Computed values

ZB InP, H_i, charge state +1 by r²SCAN (remark: rough, as an atom is too loosely held to be harmonic) => H–P stretching force constant for the nearest P atom 18.3 eV/Å², H–In stretching force constant for the nearest In atom 0.6 eV/Å², H–In stretching force constant for the 2nd to 4th nearest In atoms 0.0 eV/Å²
silicon (100)-(2×1) with a single chlorine on each dimer atom, etch step Cl2(g) → Cl (held as an anion, near the surface but with no covalent bond to it) + Cl (on the site's own Si and its neighbour Ge), with the surface's Si-Ge (the named bond) parted (the first reaction of Cl2 near the Si-Ge dimer bond of (*Ge)2(*GeCl)SiCl; Ge in place of three of the site's Si neighbours), 1.18 nm² surface cell by transition-state theory on HSE06-D3(BJ)//r²SCAN+rVV10 (remark: r2SCAN+rVV10 missed its lab check on barriers; another bond may react more easily) => log10 of the rate per empty site in s⁻¹ for gas-phase reactant at 1 Torr crossing the barrier at 25 °C -7.4, log10 of the rate per empty site in s⁻¹ for gas-phase reactant at 1 Torr crossing the barrier at 250 °C -3.2, log10 of the rate per empty site in s⁻¹ for gas-phase reactant at 1 Torr crossing the barrier at 600 °C -0.8, lg(k/s⁻¹) at 25 °C, reactant already adsorbed -0.8, lg(k/s⁻¹) at 250 °C, reactant already adsorbed 4.6
interstitial F at the Σ3 (112)[1-10] symmetric tilt grain boundary in fluorite CoSi2, one segregated atom for every 1.04 nm² of boundary by r²SCAN (remark: not checked against measurements) => ground-state-site segregation energy from an interstitial site in bulk CoSi2 (negative if energetically favourable) -2.56 eV
*Al(N(CH3)2)2Cl → *Al(N(CH3)2)2 + *Cl on γ-TiAl(110) (Al-terminated) by harmonic transition-state theory on r²SCAN+rVV10//rev-vdW-DF2 (remark: the same calculation in rev-vdW-DF2 missed its lab check on barriers; the slab's lower magnetic state isn't used) => log₁₀ of the forward rate constant k_f (s⁻¹) at 200 °C 7.9, log₁₀ of the forward rate constant k_f (s⁻¹) at 300 °C 8.8, log₁₀ of the forward rate constant k_f (s⁻¹) at 400 °C 9.4, log10 of the site-normalized backward rate constant in s⁻¹ at unit coverages, 300 °C 11.3, log10 of the reactive sticking probability at 300 °C 0.0
low-density non-crystalline InGaZnO4 (mass density 5.53 g/cm³), In atom (bonded to 5 O; 2.71 Å from the defect) at an O vacancy holding one H (charge -1; as H on metal; the missing O was bonded to 3 In and 1 Ga; nearest metals Ga at 1.9 Å, In at 2.6 Å, In at 2.7 Å, In at 3.1 Å and Ga at 3.2 Å) by HSE06 on r²SCAN geometries (remark: such values missed their lab check, which had only other elements; a learned potential made the glass; metals trap two of the electrons, and in HSE06 such forms are almost never as stable as charge +1; includes a lasting rearrangement of the glass) => QCC C_Q for In-115 -276 MHz
rutile SnO2 (space group P42/mnm), Si_Sn by HSE (remark: a charge may not be stable; the carriers may be the host's own; the host's gap may be too narrow) => (+2/+1) level relative to the valence band maximum 0.23 eV, (+2/+1) level's depth below the conduction band minimum 2.63 eV
hydroxylated (-111) surface of monoclinic HfO2 with 2.3 terminal and 2.3 bridging OH groups per nm², surface Hf atom (bonded to 6 O, and to C of the adsorbate; 1.5 Å below the adsorbate-free surface's top heavy atom) beside intact adsorbed InMe3, 0.76 nm⁻² coverage by HSE06 ΔSCF on r²SCAN+rVV10 geometries (remark: its lab check passed, but had no case like this; its calibration, in a metal, may not carry over; less sure for a transition metal in a compound) => Hf 4f7/2 core-electron binding energy (CEBE) from the adsorbate-free substrate's vacuum level on a scale anchored to one measured line 21.27 eV
reaction Al(Cp)* → Al* + (Cp)* on Al-terminated RuAl(100) by harmonic transition-state theory on r²SCAN+rVV10//rev-vdW-DF2 (remark: the same calculation in rev-vdW-DF2 missed its lab check on barriers; DFT didn't follow the whole path) => log₁₀ of the forward rate constant k_f (s⁻¹) at 200 °C 8.3, log₁₀ of the forward rate constant k_f (s⁻¹) at 300 °C 8.9, log₁₀ of the forward rate constant k_f (s⁻¹) at 400 °C 9.4, log10 of the site-normalized backward rate constant in s⁻¹ at unit coverages, 300 °C 7.7, log10 of the reactive sticking probability at 300 °C 0.0
Ca3Al2Ge2 (space group Immm), structure optimized with r2SCAN, axes chosen so that c > b > a by HSE06 + Boltzmann transport with a constant mean free path (remark: the same calculation in r2SCAN missed its lab check; so anisotropic that a polycrystal's value can lie far from the mean) => apparent carrier concentration from the magnitude of the mean Hall coefficient at 295 K 2.79 ×10²² cm⁻³, Hall mobility μ_H at 295 K per nanometer of mean free path 0.591 cm²/(V s)
layer of Cl adatoms on the Si-terminated (10-12) surface of NbSi2, surface cell area 1.53 nm² by RPBE//rev-vdW-DF2 (remark: not checked against measurements; the surface itself rearranges; at best metastable in rev-vdW-DF2; may be far too high, as forms that rebuild the surface were set aside) => E_form per adsorbate (mean, 13.0 nm⁻², Cl2(g) reference) -0.85 eV
w-AlN, Cl_N, lowest-energy structure taken separately for each charge by r²SCAN (remark: not checked against measurements) => defect relaxation volume in charge state +2 at E_F = E_VBM 12.2 Å³, relaxation volume of the defect with charge +2, electron chemical potential at the CBM 25.7 Å³, ∂E^f/∂ε_biax, (001) plane, tensile ε > 0, q = +2, E_F = VBM -71 meV/%, strain sensitivity of the charged-state formation energy at the VBM, q = +2, uniaxial tensile stress along [100], signed per unit tensile strain -25 meV/%
Si(CH3)3Cl(ads) on clean Ta(110), associative (non-dissociative) adsorption at 0.81 nm⁻² by rev-vdW-DF2 (remark: at best metastable, as a reacted form is lower in r2SCAN+rVV10) => shortest bond from adsorbate Cl to surface Ta 2.72 Å
the gas-phase reaction Hf(CH3O)3Cp + SiH3NHSiH3 → Hf(N(SiH3)2)(CH3O)2Cp + CH3OH, second reactant: a molecular model of an imide bridge; surface modeled: silicon nitride by ωB97X-D3(BJ) => Δ‡S at 298 K and 1 bar (singlet PES, referenced to separated reactants) -227.0 J/(mol K), ΔZPVE from the separated reactants to the singlet TS -1.3 kJ mol⁻¹
gas-phase ion-pair formation e⁻ + HfEtCl → HfCl⁺ + C2H5⁻ + e⁻ by r²SCAN-D4//ωB97X-D3(BJ) (remark: not checked against measurements; the spin-orbit correction may lower a closed shell slightly too much) => thermochemical threshold E_th(0 K) 10.16 eV
NF3 on a-Si3N4 with 4.3 NH2 and 4.3 NH per nm², associative (non-dissociative) adsorption at 0.86 nm⁻² by r²SCAN+rVV10 (remark: one small patch, and a learned potential made the glass; the surface is metastable, as it has a lower form; at best metastable, as a reacted form is lower in r2SCAN+rVV10) => surface deformation energy 0.01 eV, adsorbate deformation energy 0.00 eV, interaction energy between the deformed adsorbate and the deformed surface -0.31 eV, ΔE_c,nl on adsorption (nonlocal dispersion term) -0.20 eV, ΔE_ZPE on adsorption 0.01 eV, highest harmonic vibrational frequency of the adsorbate 1017 1/cm
amorphous SiO2 with 4.1 OH per nm², reaction Mo(CO)6 → Mo(CO)5* + CO at a full inhibitor layer of 2,2,6,6-tetramethyl-3,5-heptanedione (enol) (bound by Hthd + OH* → C11H19O2* + H2O; 1.4 per nm²), less one molecule per cell,, 1.45 nm² cell, gas at 10 Pa by transition-state theory on r²SCAN+rVV10 (remark: not checked against measurements; from a constrained structure, not a true saddle; one patch of a glass that a learned potential made; the slab has a lower form; with estimated vibrations) => log10 of net reaction events per site per second at 150 °C, disregarding competing reactions -8.3, log10 of net reaction events per site per second at 250 °C, disregarding competing reactions -6.8, log10 of net reaction events per site per second at 350 °C, disregarding competing reactions -5.8
ordered Hf0.5Zr0.5O2 (space group Pc), v_Hf-v_O pair, polar orthorhombic phase, alternating Hf/Zr (001) layers, charge state -3, S = 1/2, O site coordinated by 2 Hf and 1 Zr (average distance 2.11 Å), approximately C1 symmetry by r²SCAN on HSE06 geometries => net unpaired spin on all hafnium atoms combined 0.22 electrons, net unpaired spin on all oxygen atoms combined 0.34 electrons, net unpaired spin on all zirconium atoms combined 0.44 electrons
adsorbate-free Ru(0001), intact adsorbed W(CO)6, 0.99 nm⁻² coverage by r²SCAN on r²SCAN+rVV10 geometries (remark: at best metastable, as a reacted form is lower) => post-adsorption work function φ 5.31 eV
P on the Al site at the Σ5 (210)[001] symmetric tilt grain boundary of L1_2 Al3Sc, areal solute density 2.68 atoms/nm² by LAK + Landauer transport (remark: the same calculation in r2SCAN missed its lab check on pure metals' clean boundaries; may not be converged) => ΔRA relative to the clean boundary 0.5 fΩ m², area-specific resistance 2.06 fΩ m², electron reflection coefficient R (mean) 54.2 %, G/A (Landauer) 0.2626 ×10¹⁵ S/m²
homogeneous gas-phase protolytic reaction between Zn(CH3)2 and N2H4 producing Zn(NH2NH)(CH3) and CH4 by transition-state theory with Eckart tunneling on ωB97M-V//ωB97X-D3(BJ) (remark: this method missed its lab check on rates) => log10 per-collision reaction probability (HPL, 100 °C) -18.0, log10 per-collision reaction probability (HPL, 200 °C) -15.3, log10 per-collision reaction probability (HPL, 300 °C) -13.3, log10 per-collision reaction probability (HPL, 400 °C) -11.9
wurtzite GaN (space group P63mc), v_Ga-v_N pair, charge +1, spin 1/2, about C1 symmetry, nucleus: Ga with 4 N at 1.92 to 1.95 Å, 1.92 Å from the atom with the most spin by DD-PBE0 on HSE06 geometries => e²qQ/h for ⁶⁹Ga -12.1 MHz, Voronoi spin population of the atom -0.003 electrons
B19′ ZrCu martensite, structure optimized with r2SCAN, axes chosen so that c > b > a by GGA-PBEsol (remark: the lattice has imaginary phonons at 295 K in one or more functionals) => product of bulk resistivity and electron mean free path ρ_0λ (constant λ, conductivity averaged over directions) 15.1 ×10⁻¹⁶ Ω m²
hydrogenated amorphous silicon carbide (a-SiC:H, 42 at.% H, Si40C44H60 cell), reaction Si-CH3 + HF → Si-F + CH4 of one molecule with one Si-CH3 bond, at one 1.89 Å bond picked for a low product, with the attacked Si bonded to 4 C, and the leaving C to 3 H and 1 Si at angles of 104°, 109° and 122° to the bond by r²SCAN on r²SCAN+rVV10 geometries (remark: not checked against measurements; the glass is a bond-switching model) => energy of the molecular precursor state relative to the gas-phase molecule plus the empty glass -0.31 eV
N on O's site in amorphous In2O3, at an O site originally bonded to In at 2.02 Å, In at 2.10 Å, In at 2.16 Å, Fermi level at the conduction band minimum, against ½N2 and ½O2 by HSE (remark: a learned potential made the glass; not checked against measurements, and a related check on crystals missed; a single hole may be bound too weakly; one site in one model) => energy required to form the defect in charge state 0 4.56 eV
gas-phase EI fragmentation pathway InF3 + e⁻ → InF2 + F⁺ + 2e⁻ by B2GP-PLYP-D3(BJ)//ωB97X-D3(BJ) (remark: not checked against measurements) => thermochemical threshold E_th(0 K) 21.67 eV
clean GaN(10-10) surface, reaction Mg (adatom) + Ga (top layer) → Mg (top layer) + Ga (adatom) (an adatom's exchange into the top layer), 1.32 nm² surface cell by transition-state theory on RPBE//r²SCAN+rVV10 (remark: not checked against measurements) => log10[k(700 °C)/s⁻¹] 9.4, log10[k(900 °C)/s⁻¹] 10.0, log10[k(1100 °C)/s⁻¹] 10.4
slab model of the orthorhombic Pca21 ZrO2 (101) surface (free-standing, 8 cation layers), polar axis ∥ c, biaxial strain ε = +1.5%, uncapped by r²SCAN+rVV10 (remark: not checked against measurements; it may have no barrier to the lower form; only metastable; the k-mesh can miss a band edge) => bulk-referenced electron affinity (positive polarization face) 1.54 eV, EA (bulk band edge, negative polar face) 2.80 eV
the reaction CH2CH2I* → CH2CHI* + H* on Mo(110) by harmonic transition-state theory on optB88-vdW//rev-vdW-DF2 (remark: the same calculation in rev-vdW-DF2 missed its lab check on barriers; the path may rise further; only an estimate, as no saddle converged; a reactant or product has no intact minimum) => log₁₀ of the forward rate constant k_f (s⁻¹) at 200 °C 11.1, log₁₀ of the forward rate constant k_f (s⁻¹) at 300 °C 11.3, log₁₀ of the forward rate constant k_f (s⁻¹) at 400 °C 11.4
lithium- and silicon-codoped wurtzite GaN, with 12.5% and 25% of cation sites occupied, respectively, zero external stress, random alloy modelled by one Ga30Si12Li6N48 SQS by LDA (remark: not checked against measurements) => c-axis longitudinal speed of sound under open-circuit conditions 8.57 km/s
clean tungsten (110) surface, full inhibitor layer of 3-hexyne (bound by hexyne → C6H9* + ½ H2), grafting density 3.4 molecules/nm², 1.48 nm² simulation cell by r²SCAN+rVV10 => work function 3.53 eV
Ga2O3 in the amorphous state, O atom (bonded to 3 Ga at 1.88 to 1.90 Å) (the highest in coupling of 3 such), quenched sample no. 1, free of defects by LAK on r²SCAN geometries (remark: such values missed their lab check; a learned potential made the glass) => C_Q (e²qQ/h) of ¹⁷O 5.79 MHz
amorphous In-Zn-O with In:Zn = 1:3, O atom (neighbours Zn at 1.92 Å (which has 3 O), Zn at 2.05 Å (4 O), Zn at 2.06 Å (4 O), In at 2.18 Å (5 O); 2.78 Å from the defect) at an O vacancy (charge +2; the missing O was bonded to 4 Zn; nearest metals Zn at 2.4 Å, Zn at 2.5 Å, Zn at 2.5 Å, Zn at 2.6 Å and Zn at 2.8 Å), 1 eV broadening, energies calibrated against the measured ZnO peak by r²SCAN with a full core hole (remark: not checked against measurements; a learned potential made the glass) => O K-edge absorption intensity at the top of peak 1 of 4 (as a cross section) 1.08 Mb, cross section at the 2nd of 4 maxima in the O K-edge NEXAFS 0.52 Mb, O K-edge NEXAFS cross section at the 3rd of 4 maxima 0.51 Mb, O K-edge XAS intensity at the top of peak 4 of 4 (as a cross section) 0.47 Mb